EuNiH3 (Pm-3m) was studied in r2SCAN meta-GGA, where its NN Ni–H separation equals 1.80 Å and its NN Eu–H separation equals 2.55 Å.

Within r2SCAN meta-GGA, orthorhombic ZnScGaO₄ (Imma) is found to have a modulus of rigidity (G) of 78.0 GPa, a modulus of elasticity of 204 GPa, a Poisson's coefficient ν of 0.31, a ρ of 5.22 g/cc, an incompressibility K of 176 GPa and an elastic anisotropy (universal index) of 0.48.

SnIrTe (P21/c) was studied in HSE06 hybrid DFT, where its calculated minimum direct energy gap equals 1.19 eV, its bandgap calculated with spin–orbit coupling (SOC) equals 0.89 eV and its calculated smallest direct gap including spin–orbit coupling (SOC) equals 1.17 eV.

SrNiO3 (Pm-3m) was studied in r2SCAN+U, where its ε_2^inter(3 eV) equals 4.6 and its ε_2^inter(5 eV) equals 0.63.

Within r2SCAN meta-GGA, tin-119 Mössbauer spectra of tetragonal Sr₂Ag₄SnGe₃ (P4̄m2) is found to have an isomer shift at Sn nuclei (CaSnO₃ or SnO₂ standard) of 2.19 mm/s, a tin quadrupole splitting Δ of 1.20 mm/s, a zz component of the Sn electric-field-gradient tensor in its principal axis system of -14.5 ×10²¹ V/m² and a tin electric field gradient (EFG) asymmetry parameter of 0.00.

hexagonal Ti₃Pt₂In₃ (P6̄2m) was studied in r2SCAN meta-GGA, where its electron occupation of the 3d subshell per titanium atom equals 2.9, its occupied Ti 3d band centre relative to E_F equals -2.07 eV, its electron occupation of the 5d subshell per platinum atom equals 8.9, its occupied Pt 5d band centre relative to E_F equals -4.17 eV, its electron occupation of the 5s subshell per indium atom equals 1.1 and its occupied In 5s band centre relative to E_F equals -6.27 eV.

cubic MgTaRhIr (F4̄3m) was studied in r2SCAN meta-GGA, where its unscreened plasma energy of the conduction electrons equals 4.51 eV, its lowest bulk plasmon energy equals 16.69 eV, its total solar absorptance of an opaque surface equals 48 %, its VLT (10 nm film) equals 30 % and its average interband ε₂ between 800 and 2500 nm equals 27.

Within r2SCAN meta-GGA, Cu3TeS3Cl (R3m) is found to have an elastic stiffness constant C11 of 96.8 GPa, an elastic stiffness constant C12 of 42.2 GPa, an elastic stiffness constant C13 of 38.8 GPa, an elastic stiffness constant C33 of 110 GPa, an elastic stiffness constant C44 of 8.7 GPa and an elastic stiffness constant C14 of -4.7 GPa.

Within HSE06 hybrid DFT, rhombohedral KNa₂Ag₃P₂ (R3̄m) is found to have a calculated band gap of 1.1 eV.

La2IrGa7 (P-4m2) was studied in r2SCAN meta-GGA, where its lightness in the CIE L*a*b* color space equals 83, its CIELAB a* equals -1, its b* value equals 7 and its CIE 1976 a,b chroma equals 7.

orthorhombic MgCoSnO₄ (Imma) was studied in r2SCAN+U, where its bulk modulus K equals 153 GPa.

Within HSE06 hybrid DFT, delta-ZnAu2(CN)4 (C2/c) is found to have a calculated band gap of 3.7 eV.

Within r2SCAN+rVV10 shifted to the HSE06 gap, SrAs4 (P41212) is found to have a static refractive index n(0) of 2.96, an electronic contribution to the dielectric constant of 8.74, a real refractive index (589 nm) of 3.78, a Δn(λ → ∞) of 0.090, a birefringence at 589 nm of 0.285 and an energy at which direct absorption first reaches 1 per micrometre of 1.85 eV.

Rb2ZrI4Br2 (I4/mmm) was studied in r2SCAN+rVV10 shifted to the HSE06 gap, where its static refractive index n(0) equals 2.06, its electronic contribution to the dielectric constant equals 4.24, its real refractive index (589 nm) equals 2.21, its Δn(λ → ∞) equals 0.057, its birefringence at 589 nm equals 0.097 and its energy at which direct absorption first reaches 1 per micrometre equals 2.91 eV.

orthorhombic Ba₃Sb₄ (Fdd2) was studied in HSE06 hybrid DFT, where its calculated band gap equals 0.8 eV.

monoclinic Al₄SnSe₇ (Pc) was studied in r2SCAN+rVV10, where its effective hole mass parallel to a equals 2.0 m_e, its effective hole mass parallel to b equals 2.6 m_e and its hole effective mass m_h* normal to the (001) plane equals 2.9 m_e.

cubic AgIr₂S₄ (Fd3̄m) was studied in r2SCAN meta-GGA, where its small-sphere absorption in water over the 400–700 nm range equals 6.7 μm²/μm³ and its small-sphere absorption in water over the 700–1350 nm range equals 7.8 μm²/μm³.

monoclinic Ni₃SnTe₅ (P2/m) was studied in r2SCAN meta-GGA, where its electron occupation of the 3d subshell per nickel atom equals 8.9, its occupied Ni 3d band centre relative to E_F equals -2.36 eV, its electron occupation of the 5s subshell per tin atom equals 1.7, its occupied Sn 5s band centre relative to E_F equals -7.13 eV, its electron occupation of the 5p subshell per tin atom equals 2.4 and its occupied Sn 5p band centre relative to E_F equals -3.31 eV.

orthorhombic TiCu₃Au₄ (Pmma) was studied in r2SCAN meta-GGA, where its lightness in the CIE L*a*b* color space equals 81, its CIELAB a* equals 1, its b* value equals -5 and its CIE 1976 a,b chroma equals 5.

tetragonal MoPd₁₂Sn₃ (P4/mmm) was studied in r2SCAN meta-GGA, where its Fermi-level DOS projected onto Mo 4d orbitals (per eV per Mo atom) equals 1.52, its Fermi-level DOS projected onto Pd 4d orbitals (per eV per Pd atom) equals 0.19, its Fermi-level DOS projected onto Sn 5s orbitals (per eV per Sn atom) equals 0.025 and its Fermi-level DOS projected onto Sn 5p orbitals (per eV per Sn atom) equals 0.29.

orthorhombic Ta₃NiB₇ (Cmcm) was studied in r2SCAN meta-GGA, where its plasma energy equals 3.92 eV, its rms electron group velocity at E_F equals 4.25 ×10⁵ m/s, its product of resistivity and mean free path equals 14.3 ×10⁻¹⁶ Ω m², its smallest intraband plasma frequency equals 3.63 eV, its largest principal plasma frequency equals 4.17 eV and its resistivity scaling figure of merit ρλ for the best axis equals 12.6 ×10⁻¹⁶ Ω m².

monoclinic Hf₂Ru₃Ga₂ (C2/m) was studied in r2SCAN meta-GGA, where its bulk resistivity times mean free path along the axis where the product is largest equals 21.9 ×10⁻¹⁶ Ω m².

Within r2SCAN meta-GGA, Ti4GeN2S (P-6m2) is found to have a R at λ = 450 nm of 47 %, a R at λ = 550 nm of 58 %, a R at λ = 633 nm of 59 % and a R at λ = 650 nm of 59 %.

Within r2SCAN meta-GGA, BaMgPd (Pnma) is found to have a spectral extent of optical hyperbolicity of 0.00 eV and an average interband ε₂ between 800 and 2500 nm of 35.

Bi2SeCl2 (C2/m) was studied in HSE06 hybrid DFT, where its calculated band gap equals 1.1 eV.

Within r2SCAN+rVV10, tetragonal LiTl₂BSe₄ (I4̄) is found to have a heat of formation of -0.5 eV/atom.

Within r2SCAN meta-GGA, orthorhombic Mg₃RhPd (Cmcm) (remark: metallic, and in good metals electrons carry most of the heat) is found to have a B/G ratio of 1.61, a longitudinal sound velocity of 5.06 km/s, a shear wave velocity of 2.95 km/s, a mean sound velocity v_m of 3.27 km/s, a Debye temperature of 383 K and a minimum lattice thermal conductivity κ_min of 0.94 W/m-K.

Within r2SCAN+rVV10 shifted to the HSE06 gap, triclinic C₁₆H₂₀FeLiN (P1̄) is found to have a static refractive index n(0) of 1.74, an electronic contribution to the dielectric constant of 3.04, a real refractive index (589 nm) of 1.77, a Δn(λ → ∞) of 0.099, a birefringence at 589 nm of 0.117 and an Abbe number of 41.

Within r2SCAN meta-GGA, tetragonal Zr₃Au₂In (P4/mmm) is found to have an average volume per atom of 20 A^3/atom.

Within r2SCAN meta-GGA, monoclinic MgAuZn₃ (P2₁/m) is found to have an ε_2^inter(0.5 eV) of 125, an ε_2^inter(0.75 eV) of 93, an ε_2^inter(1 eV) of 58, an ε_2^inter(1.25 eV) of 39, an ε_2^inter(1.5 eV) of 30 and an ε_2^inter(2 eV) of 24.

Within r2SCAN+rVV10, monoclinic AgTe (C2/m) is found to have a zz component of the Ag electric-field-gradient tensor in its principal axis system of 4.91 ×10²¹ V/m², a silver electric field gradient (EFG) asymmetry parameter of 0.13, a zz component of the Te electric-field-gradient tensor in its principal axis system of 45.1 ×10²¹ V/m² and a tellurium electric field gradient (EFG) asymmetry parameter of 0.13.

MgZr2Al2 (P4/mbm) was studied in r2SCAN meta-GGA, where its bulk modulus K equals 95 GPa.